Computed values

Task: estimate the r²SCAN+rVV10 result for a Pb_Sn center in SrIrZnSn in R3m, No. 160 (1-in-8 replacement).
Answer: density of states within about 0.4 eV of the Fermi level 0.415 states/eV per atom